Relaxed structures from a DFT study of an ordered monolayer of the silanetriol C7H10O3Si (O-H* + R-Si(OH)3 → O-Si(OH)2R* + H2O, R = benzyl) on 4H-SiC(0001), with one OH on each top Si atom

They can include metastable forms, forms that only their symmetry keeps from distorting, and reference structures, such as a clean host or a free molecule. Many lattices were held, and may come from another functional. Learned potentials proposed many of the starting structures, and made any amorphous part.

A slab (34 C, 26 H, 9 O and 22 Si atoms), relaxed in rev-vdW-DF2 with the first 15 atoms held:
91
Lattice="-5.3259 -6.1498 0 2.663 -4.6124 0 0 0 42" pbc="T T F"
H -2.663 -7.687 1
H 0 -6.149 1
H -2.663 -4.612 1
H 0 -3.075 1
H 0 0 1
C -2.663 -7.687 2.098
C 0 -6.15 2.098
C -2.663 -4.612 2.098
C 0 -3.075 2.098
C 0 0 2.098
Si -1.775 -9.225 2.729
Si -1.775 -6.15 2.729
Si 0.888 -4.612 2.729
Si -1.775 -3.075 2.729
Si 0.888 -1.538 2.729
C -1.774 -9.225 4.626
C -1.774 -6.146 4.624
C 0.888 -4.614 4.626
C -1.777 -3.076 4.624
C 0.889 -1.539 4.625
Si -2.658 -7.683 5.254
Si 0.001 -6.152 5.261
Si -2.664 -4.611 5.266
Si -0.003 -3.077 5.259
Si 0.001 -0.003 5.259
C -2.654 -7.678 7.139
C -0.005 -3.08 7.149
C 0.002 -6.156 7.153
C -2.664 -4.611 7.164
C 0 -0.002 7.151
Si -3.548 -9.207 7.762
Si -0.89 -7.683 7.811
Si -3.548 -6.155 7.792
Si -0.884 -4.628 7.798
Si -0.89 -1.542 7.794
C -3.548 -9.189 9.63
C -0.889 -7.682 9.726
C -3.549 -6.153 9.7
C -0.88 -4.644 9.701
C -0.881 -1.54 9.706
Si -2.672 -10.72 10.227
Si -2.655 -4.615 10.297
Si 0.013 -3.099 10.275
Si -2.667 -7.682 10.37
Si 0.026 -6.17 10.377
O -2.779 -10.453 11.877
O 0.117 -3.333 11.896
O -2.63 -7.658 12.02
O 0.194 -6.26 12.037
O -2.568 -4.639 11.954
H 1.615 -3.936 12.065
H -3.412 -4.644 12.454
H 0.24 -2.499 12.591
H 0.243 -0.703 12.847
H -1.332 -4.482 13.169
O 0.547 -1.508 13.384
Si -3.104 -7.628 13.649
Si -0.075 -6.236 13.649
O -1.042 -7.604 13.977
O -0.901 -4.848 13.995
O -3.145 -6.159 14.413
H 1.304 -3.557 14.429
H -2.253 -9.838 14.459
H -2.317 -5.63 14.497
C -3.092 -9.183 14.717
H -0.845 -2.642 14.8
H -0.901 -7.921 14.901
H 1.78 -5.506 15.035
C -1.503 -1.795 15.023
C -3.128 -9.021 16.226
H -1.898 -4.152 16.319
H 0.49 -1.565 16.253
C 0.554 -6.613 16.392
H -4.089 -5.683 16.586
H 0.324 -4.51 16.832
C -2.185 -3.291 16.932
C 1.179 -2.143 16.859
C -2.24 -9.731 17.045
C 0.241 -5.526 17.22
C 1 -2.182 18.24
C -2.517 -3.486 18.272
C -2.4 -9.751 18.433
C -0.096 -5.723 18.558
H -2.526 -4.497 18.674
H 0.151 -1.656 18.682
C -3.449 -9.067 19.039
H -4.363 -5.713 19.043
C -0.14 -7.012 19.093
H -0.292 -4.855 19.19
H -3.59 -9.112 20.122
H -0.388 -7.166 20.146

A slab (34 C, 26 H, 9 O and 22 Si atoms), relaxed in rev-vdW-DF2 with the first 15 atoms held:
91
Lattice="-5.3259 -6.1498 0 2.663 -4.6124 0 0 0 42" pbc="T T F"
H -2.663 -7.687 1
H 0 -6.149 1
H -2.663 -4.612 1
H 0 -3.075 1
H 0 0 1
C -2.663 -7.687 2.098
C 0 -6.15 2.098
C -2.663 -4.612 2.098
C 0 -3.075 2.098
C 0 0 2.098
Si -1.775 -9.225 2.729
Si -1.775 -6.15 2.729
Si 0.888 -4.612 2.729
Si -1.775 -3.075 2.729
Si 0.888 -1.538 2.729
C -1.775 -9.226 4.625
C -1.774 -6.146 4.624
C 0.887 -4.614 4.627
C -1.776 -3.076 4.625
C 0.888 -1.538 4.623
Si -2.659 -7.684 5.252
Si 0.001 -6.153 5.261
Si -2.665 -4.611 5.266
Si -0.001 -3.075 5.259
Si 0 -0.003 5.261
C -2.657 -7.68 7.134
C 0 -6.157 7.154
C -2.667 -4.61 7.163
C 0 -3.075 7.15
C -0.001 -0.002 7.154
Si -3.541 -9.207 7.771
Si -0.899 -7.682 7.812
Si -3.547 -6.161 7.791
Si -0.883 -4.621 7.787
Si -0.892 -1.541 7.799
C -3.531 -9.193 9.646
C -0.904 -7.681 9.727
C -3.544 -6.163 9.693
C -0.876 -4.63 9.679
C -0.887 -1.543 9.72
Si -2.658 -10.733 10.242
Si -2.65 -4.616 10.264
Si 0.032 -3.098 10.257
Si -2.674 -7.678 10.417
Si 0.001 -6.163 10.364
O -2.692 -10.484 11.9
O -2.552 -4.654 11.91
O 0.312 -3.268 11.867
O 0.038 -6.198 12.02
O -2.725 -7.631 12.084
H 1.74 -3.888 12.111
H -3.406 -4.909 12.312
H -0.403 -3.285 12.6
H -4.971 -6.727 13.042
Si 0.179 -6.694 13.572
Si -2.959 -7.525 13.76
O -4.642 -7.283 13.818
O -1.06 -2.846 13.837
H -0.268 -2.138 13.941
O -0.93 -7.88 13.968
H -3.233 -4.183 14.126
O -2.561 -5.969 14.322
H -0.481 -4.525 14.518
H 1.228 -4.94 14.658
C 0.205 -5.324 14.8
H -2.317 -9.707 14.905
H 1.289 -3.165 14.992
C -3.03 -8.888 15.076
H -2.165 -5.997 15.219
C 0.043 -5.657 16.26
H -4.632 -7.107 16.404
H -0.895 -2.33 16.392
C -2.909 -8.401 16.505
H -1.711 -4.412 16.507
C 0.967 -6.454 16.947
C -0.994 -5.073 17.003
H -3.807 -4.943 16.961
C -3.878 -7.551 17.057
C -1.919 -8.901 17.362
C 0.91 -6.594 18.332
C -3.931 -7.31 18.429
C -1.076 -5.243 18.386
C -1.96 -8.644 18.733
H -4.731 -6.684 18.829
H -0.987 -2.571 18.839
H -1.888 -4.77 18.937
C -0.108 -5.983 19.061
C -2.983 -7.873 19.28
H -3.861 -4.462 19.387
H -0.157 -6.095 20.147
H -3.029 -7.695 20.358

A slab (34 C, 26 H, 9 O and 22 Si atoms), relaxed in rev-vdW-DF2 with the first 15 atoms held:
91
Lattice="-5.3259 -6.1498 0 2.663 -4.6124 0 0 0 42" pbc="T T F"
H -2.663 -7.687 1
H 0 -6.149 1
H -2.663 -4.612 1
H 0 -3.075 1
H 0 0 1
C -2.663 -7.687 2.098
C 0 -6.15 2.098
C -2.663 -4.612 2.098
C 0 -3.075 2.098
C 0 0 2.098
Si -1.775 -9.225 2.729
Si -1.775 -6.15 2.729
Si 0.888 -4.612 2.729
Si -1.775 -3.075 2.729
Si 0.888 -1.538 2.729
C -1.774 -9.226 4.623
C -1.776 -6.147 4.625
C 0.888 -4.613 4.626
C -1.775 -3.076 4.625
C 0.889 -1.538 4.626
Si -2.66 -7.688 5.255
Si -0.001 -6.152 5.257
Si -5.325 -6.149 5.26
Si -2.665 -4.609 5.264
Si 0.001 -3.075 5.262
C -2.656 -7.69 7.141
C -0.003 -6.154 7.146
C -5.323 -6.148 7.152
C -2.667 -4.607 7.161
C 0 -3.075 7.155
Si -3.544 -9.216 7.79
Si -0.896 -7.677 7.812
Si -3.539 -6.163 7.785
Si -0.887 -4.622 7.787
Si -0.896 -1.533 7.786
C -3.546 -9.215 9.69
C -0.899 -7.67 9.735
C -3.528 -6.172 9.673
C -0.889 -4.628 9.681
C -0.897 -1.527 9.683
Si -5.302 -6.145 10.256
Si -2.667 -4.614 10.263
Si -0.013 -3.079 10.254
Si -2.672 -7.703 10.403
Si 0.012 -6.141 10.365
O -5.026 -6.127 11.876
O -2.734 -4.629 11.92
O -0.136 -3.251 11.869
O 0.085 -6.148 12.037
O -2.696 -7.812 12.089
H -3.496 -5.158 12.28
H 0.077 -2.548 12.538
H 2.252 -4.427 12.563
H -1.711 -4.366 13.034
Si 0.101 -5.549 13.562
Si -3.115 -7.632 13.685
O 1.383 -4.51 13.812
O -1.218 -4.63 13.888
O 0.609 -1.961 13.927
O -3.204 -6.094 14.15
H 1.008 -3.641 14.119
H -2.368 -5.538 14.236
H 0.044 -1.216 14.24
H -1.219 -8.867 14.74
H -1.503 -2.778 14.785
C -2.245 -8.63 15.018
C 0.328 -6.707 14.983
H -2.692 -9.63 15.06
H -0.556 -7.339 15.051
C 0.512 -6.053 16.336
H -1.288 -4.865 16.278
C -2.27 -8.103 16.449
H -4.053 -6.875 16.36
H -0.322 -2.508 16.745
C -0.444 -5.19 16.887
H -3.144 -4.594 16.919
C -3.259 -7.276 16.99
C -1.077 -1.827 17.145
C -1.262 -8.556 17.316
C -0.352 -4.769 18.212
C -3.242 -6.929 18.344
C -0.993 -1.423 18.478
H -1.118 -4.108 18.617
C -1.248 -8.22 18.666
H -4.019 -6.269 18.728
C 0.702 -5.194 19.02
H -0.17 -1.789 19.094
C -2.245 -7.399 19.191
H -3.115 -3.986 19.312
H 0.76 -4.88 20.065
H -2.234 -7.117 20.247

A slab (38 C, 28 H, 10 O and 26 Si atoms), relaxed in rev-vdW-DF2 with the first 18 atoms held:
102
Lattice="-7.9889 -4.6124 0 2.663 -4.6124 0 0 0 42" pbc="T T F"
H -5.326 -6.15 1
H -2.663 -4.612 1
H -5.326 -3.075 1
H 0 -3.075 1
H -2.663 -1.537 1
H 0 0 1
C -5.326 -6.15 2.098
C -2.663 -4.612 2.098
C -5.326 -3.075 2.098
C 0 -3.075 2.098
C -2.663 -1.538 2.098
C 0 0 2.098
Si -4.438 -7.687 2.729
Si -1.775 -6.15 2.729
Si -4.438 -4.612 2.729
Si 0.888 -4.612 2.729
Si -1.775 -3.075 2.729
Si 0.888 -1.538 2.729
C -4.438 -7.687 4.624
C -1.775 -6.15 4.626
C -4.439 -4.613 4.626
C 0.887 -4.612 4.626
C -1.774 -3.075 4.624
C 0.888 -1.537 4.626
Si -5.326 -6.152 5.261
Si -2.663 -4.612 5.257
Si 2.663 -4.611 5.258
Si -5.326 -3.075 5.261
Si 0 -3.074 5.262
Si -2.663 -1.539 5.26
C -5.326 -9.223 7.147
C -2.663 -4.611 7.146
C -2.663 -7.687 7.155
C -5.325 -6.153 7.153
C 0 -3.074 7.155
C -2.662 -1.541 7.153
Si -3.548 -6.143 7.792
Si -6.216 -4.616 7.787
Si -0.89 -4.616 7.786
Si -3.55 -3.08 7.797
Si 1.776 -3.079 7.798
Si -0.885 -1.53 7.792
C -3.543 -6.137 9.69
C -6.212 -4.617 9.68
C -0.887 -4.618 9.679
C -3.547 -3.083 9.707
C 1.778 -3.082 9.71
C -0.881 -1.523 9.692
Si -5.318 -6.147 10.294
Si -7.97 -4.608 10.348
Si -2.645 -4.609 10.348
Si -5.328 -3.076 10.286
Si -0.004 -3.077 10.283
Si -2.657 -1.536 10.292
O -0.075 -3.05 11.948
O -2.719 -7.654 11.951
O -5.16 -6.196 11.951
O -7.863 -4.545 11.988
O -2.539 -4.55 11.988
O -2.509 -1.589 11.952
H -3.603 -7.304 12.229
H -0.963 -2.701 12.219
H -5.95 -6.291 12.57
H -0.642 -6.305 12.555
H -4.642 -5.096 13.291
H 0.676 -5.099 13.302
Si -7.845 -4.771 13.637
Si -2.52 -4.748 13.641
H 0.612 -2.418 13.638
H -2.071 -7.005 13.754
O -6.967 -6.173 13.887
O -1.642 -6.139 13.926
O -4.099 -4.838 14.073
O 1.227 -4.828 14.073
H -4.462 -7.122 14.382
H -2.007 -2.454 14.447
H -0.607 -3.567 14.586
C -4.317 -8.155 14.727
H -5.901 -3.776 14.685
C -1.695 -3.474 14.713
H -3.966 -2.79 16.115
C -4.767 -8.232 16.18
C -2.02 -3.739 16.172
H 0.393 -1.172 16.285
H -4.669 -6.086 16.434
H -0.125 -4.707 16.572
C -3.24 -3.326 16.731
C -7.698 -4.839 16.824
C -4.879 -7.045 16.918
C -1.085 -4.39 16.991
C -3.525 -3.57 18.074
C -0.098 -0.255 18.164
C -5.253 -7.074 18.263
C -1.368 -4.626 18.338
H -4.483 -3.239 18.487
H -0.312 -1.218 18.636
H -5.334 -6.135 18.815
C -5.534 -8.291 18.889
C -2.59 -4.223 18.882
H -0.626 -5.133 18.958
H -5.843 -8.311 19.937
H -2.813 -4.416 19.935

A slab (38 C, 28 H, 10 O and 26 Si atoms), relaxed in rev-vdW-DF2 with the first 18 atoms held:
102
Lattice="-5.3259 6.1498 0 -5.3259 -3.0749 0 0 0 42" pbc="T T F"
H -2.663 -1.537 1
H -5.326 0 1
H 0 0 1
H -7.989 1.538 1
H -2.663 1.538 1
H -5.326 3.075 1
C -2.663 -1.538 2.098
C -5.326 0 2.098
C 0 0 2.098
C -7.989 1.537 2.098
C -2.663 1.537 2.098
C -5.326 3.075 2.098
Si -4.438 -1.538 2.729
Si -7.101 0 2.729
Si -1.775 0 2.729
Si -4.438 1.537 2.729
Si -7.101 3.075 2.729
Si -4.438 4.612 2.729
C -4.438 -1.537 4.626
C -7.103 0.003 4.621
C -1.774 -0.002 4.63
C -4.438 1.538 4.624
C -7.099 3.072 4.623
C -4.439 4.613 4.628
Si -5.33 0.002 5.253
Si -7.99 1.539 5.262
Si -2.662 1.541 5.254
Si -10.648 3.075 5.267
Si -5.326 3.074 5.262
Si -7.988 4.605 5.259
C -5.332 0.004 7.14
C -2.662 1.541 7.142
C -7.987 4.597 7.149
C -7.991 1.537 7.156
C -10.645 3.075 7.168
C -5.327 3.074 7.156
Si -6.213 -1.532 7.784
Si -3.55 -0.008 7.751
Si -6.221 1.539 7.799
Si -8.868 3.064 7.824
Si -3.551 3.078 7.795
Si -6.215 4.611 7.796
C -3.545 -0.018 9.614
C -6.213 -1.527 9.695
C -6.224 1.535 9.701
C -3.553 3.072 9.696
C -6.213 4.613 9.695
C -8.861 3.052 9.762
Si -2.676 1.513 10.238
Si -5.325 -3.072 10.299
Si -2.665 -1.524 10.318
Si -5.295 0.01 10.273
Si -5.331 3.071 10.311
Si -7.975 1.494 10.412
O -2.666 -1.379 11.945
O -5.037 0.132 11.899
O -2.745 1.339 11.903
O -5.325 -3.011 11.971
O -5.331 3.157 11.967
H -3.603 0.858 12.144
O -7.93 1.366 12.063
H -0.892 0.168 12.361
H -5.523 2.367 12.531
H -5.696 -0.184 12.644
H -1.946 1.969 13.05
H -9.549 3.086 13.246
H -5.905 4.257 13.225
Si -2.726 -1.48 13.589
O -6.722 -0.47 13.603
Si -7.579 0.992 13.667
O -8.838 3.266 13.919
O -6.453 4.536 14.008
O -6.295 1.892 14.178
H -6.433 2.84 14.434
H -4.142 2.779 14.378
H -4.396 0.172 14.491
C -3.362 -0.129 14.712
H -2.713 0.76 14.663
C -3.643 3.655 14.832
H -4.393 4.452 14.858
H -5.318 -1.454 16.058
C -3.281 -0.749 16.096
H -6.519 0.689 16.259
C -3.307 3.291 16.27
H -1.212 -0.22 16.418
C -4.384 -1.429 16.628
H -5.367 2.746 16.651
C -2.087 -0.727 16.832
C -7.365 0.332 16.85
C -4.363 2.83 17.078
C -4.302 -2.064 17.866
C -7.327 4.779 18.068
C -7.155 -0.011 18.19
H -5.178 -2.572 18.272
C -4.157 2.49 18.413
H -6.149 0.068 18.608
C -8.433 4.105 18.589
H -6.383 4.788 18.619
H -4.998 2.133 19.013
C -2.883 2.601 18.976
H -8.364 3.592 19.55
H -2.713 2.32 20.018

A slab (38 C, 28 H, 10 O and 26 Si atoms), relaxed in rev-vdW-DF2 with the first 18 atoms held:
102
Lattice="-7.9889 -4.6124 0 2.663 -4.6124 0 0 0 42" pbc="T T F"
H -5.326 -6.15 1
H -2.663 -4.612 1
H -5.326 -3.075 1
H 0 -3.075 1
H -2.663 -1.537 1
H 0 0 1
C -5.326 -6.15 2.098
C -2.663 -4.612 2.098
C -5.326 -3.075 2.098
C 0 -3.075 2.098
C -2.663 -1.538 2.098
C 0 0 2.098
Si -4.438 -7.687 2.729
Si -1.775 -6.15 2.729
Si -4.438 -4.612 2.729
Si 0.888 -4.612 2.729
Si -1.775 -3.075 2.729
Si 0.888 -1.538 2.729
C -4.438 -7.687 4.626
C -1.774 -6.151 4.624
C -4.439 -4.613 4.625
C 0.887 -4.611 4.626
C -1.775 -3.075 4.625
C 0.888 -1.536 4.626
Si -2.663 -7.687 5.26
Si -5.326 -6.15 5.263
Si -2.663 -4.614 5.255
Si 0.001 -3.072 5.262
Si -2.661 -1.538 5.26
Si 0 0 5.259
C -7.987 -4.612 7.15
C -2.663 -4.616 7.143
C -2.662 -7.686 7.151
C -5.327 -6.151 7.158
C 0.001 -3.07 7.156
C -2.661 -1.538 7.153
Si -3.55 -6.149 7.795
Si -6.215 -4.608 7.792
Si -0.891 -4.61 7.783
Si -3.546 -3.083 7.785
Si 1.778 -3.082 7.798
Si -0.886 -1.529 7.798
C -3.548 -6.15 9.702
C -6.21 -4.606 9.688
C -0.888 -4.609 9.674
C -3.538 -3.089 9.679
C 1.779 -3.088 9.703
C -0.881 -1.523 9.712
Si -5.326 -6.149 10.291
Si -0.001 -6.148 10.275
Si -2.65 -4.623 10.334
Si -5.308 -3.077 10.298
Si 0 -3.076 10.286
Si -7.965 -4.61 10.365
O -0.094 -6.188 11.941
O -5.1 -3.033 11.948
O -5.346 -6.178 11.953
O -7.848 -4.651 12.01
O -2.563 -4.699 11.972
O 0.099 -3.014 11.95
H -0.982 -6.584 12.168
H -6.221 -6.486 12.283
H -0.724 -2.935 12.51
H -3.203 -7.569 12.601
H 0.738 -3.836 13.279
H -4.719 -4.51 13.403
H -2.221 -2.291 13.507
Si -2.525 -4.559 13.624
Si -5.18 -9.007 13.66
O -4.129 -7.739 13.937
O -1.799 -3.09 13.899
H -4.409 -6.808 14.088
O -4.09 -4.732 14.124
O 1.257 -4.116 14.073
H -1.697 -6.772 14.415
H -6.18 -6.016 14.491
H -0.458 -5.471 14.496
H 0.167 -2.066 14.506
C -7.226 -5.781 14.725
C -1.517 -5.717 14.673
C -1.828 -5.513 16.145
C -7.331 -5.488 16.21
H 1.163 -5.291 16.23
H -1.002 -3.51 16.247
H -2.694 -7.482 16.393
H -5.196 -5.639 16.55
C -1.489 -4.317 16.8
C -0.587 -0.675 16.828
C -2.438 -6.537 16.883
C -6.177 -5.483 17.008
C -2.704 -6.37 18.243
C -1.763 -4.149 18.157
C -0.676 -0.472 18.205
C -6.268 -5.298 18.389
H -1.494 -3.207 18.643
H 1.005 -4.925 18.658
H -3.178 -7.185 18.796
C -2.372 -5.175 18.884
H -5.355 -5.313 18.988
C -7.511 -5.095 18.992
H -2.582 -5.043 19.949
H -7.582 -4.948 20.073

A slab (42 C, 30 H, 11 O and 30 Si atoms), relaxed in rev-vdW-DF2 with the first 21 atoms held:
113
Lattice="-7.9889 -7.6873 0 2.663 -4.6124 0 0 0 42" pbc="T T F"
H -5.326 -9.224 1
H -2.663 -7.687 1
H -5.326 -6.15 1
H 0 -6.149 1
H -2.663 -4.612 1
H 0 -3.075 1
H 0 0 1
C -5.326 -9.225 2.098
C -2.663 -7.687 2.098
C -5.326 -6.15 2.098
C 0 -6.15 2.098
C -2.663 -4.612 2.098
C 0 -3.075 2.098
C 0 0 2.098
Si -4.438 -10.762 2.729
Si -4.438 -7.687 2.729
Si -1.775 -6.15 2.729
Si -4.438 -4.612 2.729
Si 0.888 -4.612 2.729
Si -1.775 -3.075 2.729
Si 0.888 -1.538 2.729
C -4.44 -10.76 4.627
C -4.441 -7.69 4.626
C -1.774 -6.152 4.621
C -4.438 -4.616 4.621
C 0.889 -4.611 4.625
C -1.772 -3.076 4.625
C 0.886 -1.535 4.63
Si -5.326 -12.295 5.266
Si -5.329 -9.226 5.269
Si -2.663 -7.69 5.251
Si -5.328 -6.151 5.26
Si 0.002 -6.15 5.254
Si -2.662 -4.615 5.253
Si 0.003 -3.075 5.265
C -2.66 -7.692 7.134
C -5.328 -6.151 7.149
C 0.004 -6.149 7.141
C -2.662 -4.616 7.14
C -5.326 -12.292 7.163
C -5.331 -9.227 7.167
C 0.003 -3.075 7.163
Si -3.549 -9.221 7.789
Si -6.215 -7.684 7.805
Si -0.886 -7.687 7.771
Si -3.548 -6.16 7.775
Si -0.89 -4.619 7.782
Si 1.774 -3.076 7.826
Si -0.886 -1.532 7.789
C -3.546 -9.218 9.68
C -6.215 -7.681 9.709
C -0.879 -7.687 9.659
C -3.542 -6.167 9.663
C -0.892 -4.624 9.686
C -0.886 -1.528 9.68
C 1.769 -3.077 9.766
Si -5.307 -9.207 10.336
Si -2.64 -7.695 10.314
Si 0.005 -6.156 10.291
Si -5.312 -6.14 10.288
Si -2.67 -4.623 10.264
Si -0.034 -3.077 10.302
Si -7.978 -7.702 10.357
O -2.498 -7.742 11.946
O 0.219 -6.183 11.943
O -5.08 -6.044 11.92
O -2.76 -4.674 11.934
O -5.174 -9.133 11.982
O -7.911 -7.786 12.004
O -0.243 -3.068 11.966
H -3.655 -5.07 12.154
H -1.065 -2.545 12.208
H -5.72 -9.702 12.62
H -5.774 -6.178 12.626
H -0.517 -6.193 12.614
H 0.794 -3.094 13.095
H -4.524 -8.144 13.208
H -2.081 -5.389 13.294
Si -5.348 -11.978 13.598
Si -2.489 -7.583 13.593
O 1.627 -2.984 13.665
O -1.736 -6.125 13.871
O -4.088 -7.712 14
O -6.571 -6.689 14.039
H -5.785 -7.18 14.385
H 1.114 -6.046 14.365
H -4.389 -5.192 14.408
H -3.097 -3.966 14.507
C -4.172 -4.144 14.662
C -0.616 -1.004 14.769
H 0.131 -1.808 14.85
H -0.29 -4.552 15.726
H -3.646 -9.709 16.106
C -1.866 -8.478 16.107
C 1.794 -4.984 16.119
H -0.181 -7.163 16.427
C 0.533 -4.459 16.444
C -3.014 -9.036 16.692
H -6.836 -8.372 16.826
C -1.075 -7.61 16.872
C -7.823 -7.957 17.059
C 0.311 -3.848 17.679
H -0.679 -3.452 17.917
C -3.358 -8.725 18.008
C -1.421 -7.296 18.187
C -5.38 -11.959 18.295
H -4.255 -9.17 18.446
C 1.351 -3.749 18.608
C -2.567 -7.851 18.759
H -0.795 -6.606 18.759
H -7.223 -7.278 19.015
H 1.178 -3.269 19.574
H -2.846 -7.601 19.785

A slab (42 C, 30 H, 11 O and 30 Si atoms), relaxed in rev-vdW-DF2 with the first 21 atoms held:
113
Lattice="-7.9889 -7.6873 0 2.663 -4.6124 0 0 0 42" pbc="T T F"
H -5.326 -9.224 1
H -2.663 -7.687 1
H -5.326 -6.15 1
H 0 -6.149 1
H -2.663 -4.612 1
H 0 -3.075 1
H 0 0 1
C -5.326 -9.225 2.098
C -2.663 -7.687 2.098
C -5.326 -6.15 2.098
C 0 -6.15 2.098
C -2.663 -4.612 2.098
C 0 -3.075 2.098
C 0 0 2.098
Si -4.438 -10.762 2.729
Si -4.438 -7.687 2.729
Si -1.775 -6.15 2.729
Si -4.438 -4.612 2.729
Si 0.888 -4.612 2.729
Si -1.775 -3.075 2.729
Si 0.888 -1.538 2.729
C -4.438 -10.761 4.624
C -4.439 -7.688 4.625
C -1.775 -6.15 4.624
C -4.437 -4.614 4.624
C 0.887 -4.612 4.624
C -1.776 -3.075 4.626
C 0.887 -1.538 4.626
Si -5.327 -9.224 5.262
Si -2.662 -7.689 5.256
Si -5.326 -6.15 5.259
Si 0 -6.149 5.259
Si -2.662 -4.614 5.261
Si 2.663 -4.611 5.258
Si -0.001 -3.076 5.262
C -5.326 -12.296 7.146
C -2.661 -7.69 7.143
C -5.329 -9.224 7.156
C -5.326 -6.15 7.15
C 0.002 -6.148 7.15
C -2.662 -4.616 7.154
C -0.002 -3.076 7.156
Si -3.55 -9.223 7.791
Si -6.219 -7.684 7.793
Si -0.887 -7.685 7.785
Si -3.55 -6.159 7.786
Si -0.887 -4.616 7.799
Si 1.773 -3.077 7.796
Si -0.884 -1.53 7.79
C -3.549 -9.222 9.691
C -6.22 -7.679 9.694
C -0.882 -7.685 9.679
C -3.545 -6.167 9.684
C -0.883 -4.618 9.714
C 1.772 -3.076 9.697
C -0.877 -1.522 9.682
Si -5.325 -12.286 10.336
Si -5.326 -9.219 10.298
Si -2.648 -7.699 10.326
Si 0.024 -6.159 10.314
Si -5.318 -6.148 10.294
Si -2.664 -4.618 10.275
Si 0.001 -3.063 10.309
O -5.222 -9.207 11.941
O -5.283 -12.237 11.985
O -2.557 -7.762 11.968
O 0.268 -6.226 11.954
O -5.133 -6.086 11.954
O -2.757 -4.671 11.95
O -0.008 -2.996 11.969
H -3.655 -5.045 12.174
H -0.836 -2.544 12.275
H -6.037 -9.293 12.494
H -0.453 -6.238 12.64
H -5.919 -5.94 12.552
H -2.031 -5.407 13.253
H -4.699 -7.494 13.511
Si -5.173 -12.128 13.615
Si -2.48 -7.584 13.605
O -1.682 -6.138 13.837
H 0.404 -4.298 13.773
O -4.238 -10.806 13.989
O -6.862 -8.79 14.047
H -4.614 -9.909 14.119
O -4.016 -7.67 14.191
H -4.266 -5.201 14.28
C 1.182 -4.528 14.517
H -3.075 -3.9 14.468
C -4.136 -4.165 14.624
H 1.031 -5.595 14.777
H 0.838 -1.69 14.778
H -1.162 -3.566 15.417
C 0.971 -3.676 15.75
C -1.808 -8.725 16.1
C -0.335 -3.245 16.06
H -4.859 -6.234 16.216
H -1.492 -6.592 16.319
H -4.949 -11.283 16.405
C -5.977 -10.97 16.609
C -1.755 -7.525 16.829
C -4.831 -5.291 16.771
C -0.591 -2.436 17.17
H -1.615 -2.119 17.384
C -6.228 -10.149 17.712
C 0.463 -2.031 17.993
C -5.125 -5.271 18.136
C -2.055 -7.505 18.192
H -5.392 -9.832 18.34
H -5.385 -6.205 18.643
H -2.021 -6.558 18.736
H 0.27 -1.378 18.847
C -2.409 -8.685 18.852
H -2.639 -8.669 19.92

A slab (42 C, 30 H, 11 O and 30 Si atoms), relaxed in rev-vdW-DF2 with the first 21 atoms held:
113
Lattice="-7.9889 -7.6873 0 2.663 -4.6124 0 0 0 42" pbc="T T F"
H -5.326 -9.224 1
H -2.663 -7.687 1
H -5.326 -6.15 1
H 0 -6.149 1
H -2.663 -4.612 1
H 0 -3.075 1
H 0 0 1
C -5.326 -9.225 2.098
C -2.663 -7.687 2.098
C -5.326 -6.15 2.098
C 0 -6.15 2.098
C -2.663 -4.612 2.098
C 0 -3.075 2.098
C 0 0 2.098
Si -4.438 -10.762 2.729
Si -4.438 -7.687 2.729
Si -1.775 -6.15 2.729
Si -4.438 -4.612 2.729
Si 0.888 -4.612 2.729
Si -1.775 -3.075 2.729
Si 0.888 -1.538 2.729
C -4.438 -10.76 4.625
C -4.437 -7.687 4.627
C -1.776 -6.149 4.624
C -4.439 -4.613 4.627
C 0.889 -4.615 4.626
C -1.774 -3.076 4.624
C 0.887 -1.537 4.625
Si -5.328 -9.223 5.258
Si -7.986 -7.685 5.26
Si -2.66 -7.687 5.261
Si -5.327 -6.151 5.263
Si -0.002 -6.154 5.257
Si -2.663 -4.611 5.26
Si 0.002 -3.078 5.258
C -5.329 -9.221 7.148
C -0.004 -6.158 7.147
C 0.004 -3.079 7.149
C -5.322 -12.295 7.153
C -2.659 -7.686 7.154
C -5.328 -6.151 7.157
C -2.661 -4.61 7.152
Si -6.209 -10.755 7.796
Si -3.558 -9.22 7.784
Si -6.212 -7.692 7.807
Si -0.886 -7.693 7.808
Si -3.548 -6.146 7.786
Si -0.886 -4.621 7.787
Si -0.889 -1.536 7.77
C -0.888 -1.536 9.649
C -6.203 -10.749 9.704
C -3.563 -9.211 9.669
C -6.209 -7.687 9.728
C -0.887 -7.701 9.736
C -3.546 -6.14 9.679
C -0.878 -4.627 9.684
Si -2.682 -7.679 10.295
Si 0.019 -6.158 10.307
Si -5.321 -6.119 10.271
Si -2.639 -4.63 10.349
Si 0.002 -3.072 10.258
Si -0.005 -0.005 10.292
Si -5.309 -9.219 10.38
O -5.237 -6.004 11.92
O -0.04 -3.034 11.921
O -5.136 -9.25 12.024
O -2.739 -7.633 11.96
O 0.285 -6.171 11.966
O -2.506 -4.698 11.981
O -0.034 -0.041 11.957
H -0.863 -2.575 12.226
H -3.359 -10.16 12.298
H 1.766 -4.943 12.335
H -3.378 -7.01 12.386
H -0.302 -6.632 12.63
H 0.979 -3.003 13.227
H -1.745 -7.776 13.269
H -6.967 -7.505 13.37
Si -2.739 -4.592 13.628
Si -5.504 -9.152 13.679
O -0.922 -7.793 13.834
O -6.212 -7.701 13.975
H -4.471 -6.105 13.993
O 1.557 -2.775 13.998
O -3.511 -5.966 14.114
H -0.593 -3.613 14.323
H -0.574 -5.38 14.458
C -1.186 -4.482 14.637
H -3.537 -10.2 14.717
H -3.343 -8.41 14.692
C -4.051 -9.236 14.847
C -1.498 -4.347 16.11
H -1.223 -2.201 16.128
H -5.121 -11.279 16.314
C -4.629 -9.176 16.25
H -1.803 -6.464 16.427
H -4.276 -7.055 16.493
C -1.478 -3.085 16.721
C -5.166 -10.326 16.847
C -4.689 -7.96 16.947
C -1.803 -5.472 16.889
C -5.767 -10.257 18.104
C -1.758 -2.949 18.081
C -5.283 -7.893 18.207
C -2.084 -5.337 18.249
H 1.792 -3.472 18.546
H -1.737 -1.957 18.538
H -5.334 -6.934 18.728
C -5.832 -9.039 18.787
H -2.314 -6.226 18.841
C -2.064 -4.074 18.849
H -6.313 -8.984 19.767
H -2.279 -3.967 19.914
